Pb$_2$ZrNbO$_6$ (Fm-3m) was studied in LDA (remark: doubtful: it includes the strain energy of another functional's geometry), where its enthalpy of formation equals -2.53 eV/atom.
scrutinyite-type tin dioxide was studied in PBEsol (remark: doubtful), where its static dielectric constant equals 12.9. When SnO2 (P42/mnm) is measured, the static permittivity is 9 (ceramic).